tetragonal Hf₂VC₃ (hafnium vanadium carbide) (I4/mmm, tetragonal), (001) facet, 13.3 Å thick film | r²SCAN+SOC | E_surf: 1.63 J/m2
tetragonal Zr₄AuGe (zirconium gold germanide) (P4/mcc, tetragonal), (101) facet, 8.4 Å thick film | HSE06 | electron work function: 3.62 eV
orthorhombic RbIO₃ (Pmn2₁, orthorhombic), (110) facet, 10.9 Å thick film | PBEsol | E_surf: 0.27 J/m2
Cs2GeBr6 (Fm-3m), (111) surface, 12.3 Å film | r²SCAN+SOC (remark: doubtful: it includes the strain energy of another functional's geometry) | E_surf: 0.08 J/m2
monoclinic LaY₅As₆ (lanthanum yttrium arsenide) (C2/m, monoclinic) | WC | electronic DOS in a window of about ±0.4 eV centered on the Fermi energy: 0.131 states/eV per atom
orthorhombic Ir₆NiGa₅ intermetallic (Immm, orthorhombic), (001) facet, 12.7 Å thick film | PBEsol | electron work function: 5.13 eV
rhombohedral SrCaPtAl intermetallic (R3m, rhombohedral), (112̄0) facet, 12.9 Å thick film | r²SCAN | electronic DOS in a window of about ±0.2 eV centered on the Fermi energy: 0.784 states/eV per atom
tetragonal Co₅BSi₂ (I4/mcm, tetragonal) | r²SCAN | magnetic moment per atom: 0.65 Bohr magnetons per atom
rhombohedral MgYPd₄Sn₂ intermetallic (R3̄m, rhombohedral) | r²SCAN+SOC | computed band gap: 0.00 eV
monoclinic Bi₃Sb₂Se (C2/m, monoclinic) | SOGGA | electronic DOS in a window of about ±0.4 eV centered on the Fermi energy: 0.451 states/eV per atom
orthorhombic Ca₂Ni₂GaC (calcium nickel gallium carbide) (Immm, orthorhombic) | r²SCAN | length of lattice vector a: 3.995 angstrom | cell length b: 6.080 angstrom | lattice constant c: 8.789 angstrom
MgPtAl5 (P4/mmm), neutral Al-on-Mg antisite, 28-atom cell | r²SCAN | electronic DOS in a window of about ±0.4 eV centered on the Fermi energy: 0.318 states/eV per atom
trigonal Hg₂ZnSTe₂ (P3m1, trigonal), Cu at the Hg position (next to 4 Te), 1/8 substitution | PBEsol | length of lattice vector a: 4.291 angstrom | lattice constant c: 10.60 angstrom | mean distance between the dopant and its 4 nearest neighbours: 2.523 angstrom | ΔV/V (per-atom volumes): -3.311 %
orthorhombic ordered CoGa₀.₂₅Al₀.₇₅ (Pmmm, orthorhombic) | LDA | electronic DOS in a window of about ±0.4 eV centered on the Fermi energy: 0.549 states/eV per atom
monoclinic Ag₂Pt₂AlGa intermetallic (Pm, monoclinic) | HSE06 (remark: doubtful: it includes the strain energy of another functional's geometry) | enthalpy of mixing ΔH_mix from the Pmc21 end members Ag₄AlGa and Pt₄AlGa: -86.76 meV per atom
PdIn (Pm-3m), Lu substituting for In, 1 in 16 | BEEF-vdW (remark: doubtful: it includes the strain energy of another functional's geometry) | energy of substitution: -1.30 eV
tetragonal Au₈Cu intermetallic (I4/mmm, tetragonal), neutral Cu-on-Au antisite (next to 10 Au and 2 Cu), 27-atom supercell | PBEsol | electronic DOS in a window of about ±0.4 eV centered on the Fermi energy: 0.277 states/eV per atom
Hf4NbC2N3 (Cm), Cl substituting for C (site 1 of 2), 1 in 6 | r²SCAN | length of lattice vector a: 10.27 angstrom | cell length b: 4.594 angstrom | lattice constant c: 7.261 angstrom | mean distance between the dopant and its 6 nearest neighbours: 2.520 angstrom | ΔV/V (per-atom volumes): 2.885 %
tetragonal Ba₅SrLa₂In₈ intermetallic (I4/mmm, tetragonal) | r²SCAN | formation energy from the elements: -0.56 eV atom⁻¹
rhombohedral ordered Sn₀.₈Ge₀.₂Te (R3̄m, rhombohedral), (112̄0) facet, 8.8 Å thick film | HSE06 (remark: doubtful) | computed direct gap Eg,dir: 0.913 eV
triclinic CsTiSeS₂ (P1̄, triclinic), (100) facet, 21.5 Å thick film | AM05 | computed direct gap Eg,dir: 0.878 eV
tetragonal Pt₃Al intermetallic (P4/mbm, tetragonal), Li at the Al position, 1/8 substitution | r²SCAN (remark: doubtful) | energy of substitution: 1.31 eV
Cd2SnO4 (Pbam), Ge substituting for Cd, 6.25% Ge | r²SCAN | computed largest eigenvalue gap in the neighborhood of the Fermi level: 0.776 eV | computed occupied-unoccupied gap: 0.776 eV
ScZr₄N₅ (scandium zirconium nitride), slab cut parallel to the (110) plane, ~10 Å slab cut parallel to {210} of the cubic parent structure, with C occupying the outermost N sites | r²SCAN | electron work function: 3.00 eV